{"formula": "SiO2", "sg": "P3_121", "case": "alpha-quartz, compressed in the [10-10] direction with the remaining stresses relaxed to zero", "xc": "r2SCAN", "lateral strain ε_lat parallel to [-12-10] at 0.8% axial shortening [%]": 0.1, "lateral strain ε_lat parallel to [-12-10] at 2% axial shortening [%]": 0.3, "lateral strain ε_lat parallel to [-12-10] at 4% axial shortening [%]": 0.7, "lateral strain ε_lat parallel to [-12-10] at 6% axial shortening [%]": 0.9, "lateral strain ε_lat parallel to [-12-10] at 8% axial shortening [%]": 1.3, "lateral strain ε_lat parallel to [-12-10] at 10% axial shortening [%]": 1.7}
{"formula": "InP", "sg": "F-43m", "case": "ordered alloy with Sc on 1 of 8 In sites, charge-neutral In7ScP8 cell with F-43m symmetry, under [111] uniaxial tensile stress, remaining stresses zero", "xc": "r2SCAN", "lateral strain normal to both the tensile axis and [1-10] at 15% elongation [%]": -2.6, "lateral strain normal to both the tensile axis and [1-10] at 16.8% elongation [%]": -2.7, "lateral strain normal to both the tensile axis and [1-10] at 17.5% elongation [%]": -2.7, "lateral strain normal to both the tensile axis and [1-10] at 18.8% elongation [%]": -2.6, "lateral strain normal to both the tensile axis and [1-10] at 20% elongation [%]": -2.5}
{"formula": "TaN", "sg": "P-6m2", "case": "WC-type, uniaxial compression along [2-1-10], other stress components relaxed", "xc": "r2SCAN", "lateral strain ε_lat parallel to [0001] at 0.8% axial shortening [%]": 0.1, "lateral strain ε_lat parallel to [0001] at 2% axial shortening [%]": 0.3, "lateral strain ε_lat parallel to [0001] at 4% axial shortening [%]": 0.6, "lateral strain ε_lat parallel to [0001] at 6% axial shortening [%]": 0.9, "lateral strain ε_lat parallel to [0001] at 8% axial shortening [%]": 1.3, "lateral strain ε_lat parallel to [0001] at 10% axial shortening [%]": 1.6}
{"formula": "GaN", "sg": "P6_3mc", "case": "ordered alloy with Al on 1 of 2 Ga sites, wurtzite phase, neutral GaAlN2 cell with P3m1 symmetry, Al ordered in complete (0001) layers, under uniaxial tensile stress along [0001]", "xc": "r2SCAN", "lateral strain normal to both the tensile axis and [2-1-10] at 15% elongation [%]": -1.2, "lateral strain normal to both the tensile axis and [2-1-10] at 16.2% elongation [%]": -1.1, "lateral strain normal to both the tensile axis and [2-1-10] at 17.5% elongation [%]": -1.0}
{"formula": "LiNbO3", "sg": "R3c", "case": "LiNbO3-type, uniaxial compression along [10-10], other stress components relaxed", "xc": "r2SCAN", "remark": "past the peak, where the crystal may have given way; past the first instability in r2SCAN", "lateral strain ε_lat parallel to [-12-10] at 22.5% axial shortening [%]": 3.9}
{"formula": "AlN", "sg": "P6_3mc", "case": "ordered alloy with B on 1 of 8 Al sites, wurtzite, charge-neutral Al7BN8 supercell, space group P3m1, uniaxial tension along [0001], other stress components relaxed", "xc": "r2SCAN", "[2-1-10] lateral strain at a longitudinal tensile strain of 8.8% [%]": -1.3}
{"formula": "GaAs", "sg": "F-43m", "case": "pulled along [111] under a steady isostatic pressure of 8 GPa, otherwise free to deform, stress and strain zeroed after pressurization", "xc": "r2SCAN", "[1-10] lateral strain at a longitudinal tensile strain of 25% [%]": -2.8}
{"formula": "Ir", "sg": "Fm-3m", "case": "in tension along [110], other stresses relaxed", "xc": "r2SCAN", "remark": "past the first instability in r2SCAN", "[001] lateral strain at a longitudinal tensile strain of 8.8% [%]": -3.3, "[001] lateral strain at a longitudinal tensile strain of 10% [%]": -3.9, "[001] lateral strain at a longitudinal tensile strain of 11.2% [%]": -4.5, "[001] lateral strain at a longitudinal tensile strain of 12.5% [%]": -5.2}
{"formula": "Cu", "sg": "Fm-3m", "case": "under uniaxial compression along [110], all other stress components relaxed", "xc": "r2SCAN", "remark": "past the first instability in r2SCAN", "lateral strain ε_lat parallel to [001] at 8% axial shortening [%]": 5.8, "lateral strain ε_lat parallel to [001] at 10% axial shortening [%]": 7.3, "lateral strain ε_lat parallel to [001] at 12% axial shortening [%]": 8.4, "lateral strain ε_lat parallel to [001] at 14% axial shortening [%]": 9.7, "lateral strain ε_lat parallel to [001] at 16% axial shortening [%]": 10.6, "lateral strain ε_lat parallel to [001] at 18% axial shortening [%]": 12.0}
{"formula": "CoSi2", "sg": "Fm-3m", "case": "C1 (fluorite) structure, fully relaxed tensile deformation in the [111] direction", "xc": "r2SCAN", "[1-10] lateral strain at a longitudinal tensile strain of 1% [%]": -0.3, "[1-10] lateral strain at a longitudinal tensile strain of 2.5% [%]": -0.7, "[1-10] lateral strain at a longitudinal tensile strain of 5% [%]": -1.4, "[1-10] lateral strain at a longitudinal tensile strain of 7.5% [%]": -2.2, "[1-10] lateral strain at a longitudinal tensile strain of 8.8% [%]": -2.6}
{"formula": "WSi2", "sg": "I4/mmm", "case": "C11b-type, stress-relaxed [100] tensile test, constant hydrostatic P = 8 GPa, stress and strain referenced to the unstretched crystal at P", "xc": "r2SCAN", "remark": "past the first instability in r2SCAN", "[010] lateral strain at a longitudinal tensile strain of 15% [%]": -4.0, "[010] lateral strain at a longitudinal tensile strain of 16.2% [%]": -4.7, "[010] lateral strain at a longitudinal tensile strain of 17.5% [%]": -6.1}
{"formula": "Si", "sg": "Fd-3m", "case": "under uniaxial compression along [111], all other stress components relaxed", "xc": "r2SCAN", "lateral strain ε_lat parallel to [1-10] at 0.8% axial shortening [%]": 0.1, "lateral strain ε_lat parallel to [1-10] at 2% axial shortening [%]": 0.4, "lateral strain ε_lat parallel to [1-10] at 4% axial shortening [%]": 0.7, "lateral strain ε_lat parallel to [1-10] at 6% axial shortening [%]": 1.2, "lateral strain ε_lat parallel to [1-10] at 8% axial shortening [%]": 1.6, "lateral strain ε_lat parallel to [1-10] at 10% axial shortening [%]": 2.0}
{"formula": "C", "sg": "Fd-3m", "case": "pulled along [100] under a steady isostatic pressure of 8 GPa, otherwise free to deform, stress and strain zeroed after pressurization", "xc": "r2SCAN", "lateral strain normal to both the tensile axis and [010] at 15% elongation [%]": -0.5, "lateral strain normal to both the tensile axis and [010] at 17.5% elongation [%]": -0.4, "lateral strain normal to both the tensile axis and [010] at 20% elongation [%]": -0.2, "lateral strain normal to both the tensile axis and [010] at 22.5% elongation [%]": 0.0, "lateral strain normal to both the tensile axis and [010] at 25% elongation [%]": 0.3, "lateral strain normal to both the tensile axis and [010] at 27.5% elongation [%]": 0.6}
{"formula": "Al", "sg": "Fm-3m", "case": "tensile axis ∥ [100], all other σ_ij = 0", "xc": "r2SCAN", "remark": "past the first instability in r2SCAN", "lateral strain normal to both the tensile axis and [010] at 35% elongation [%]": -4.4, "lateral strain normal to both the tensile axis and [010] at 37.5% elongation [%]": -4.5}
{"formula": "Ta", "sg": "Im-3m", "case": "pulled along [100] under a steady isostatic pressure of 8 GPa, otherwise free to deform, stress and strain zeroed after pressurization", "xc": "r2SCAN", "lateral strain normal to both the tensile axis and [010] at 1% elongation [%]": -0.4, "lateral strain normal to both the tensile axis and [010] at 2.5% elongation [%]": -0.9, "lateral strain normal to both the tensile axis and [010] at 5% elongation [%]": -1.7, "lateral strain normal to both the tensile axis and [010] at 7.5% elongation [%]": -2.6, "lateral strain normal to both the tensile axis and [010] at 10% elongation [%]": -3.4, "lateral strain normal to both the tensile axis and [010] at 12.5% elongation [%]": -4.2}